Computed values

| Formula | Space group | Method | Largest atomic moment [μB] | Magnetisation [T] | Size of the spin polarisation at Fermi level [%] | Lead of parallel spins over the best other order [meV per magnetic atom] |
|---|---|---|---|---|---|---|
| LiMn5Au3 | C2, no. 5 | r²SCAN | 4.01 | 0.00 | 0.0 | -318 |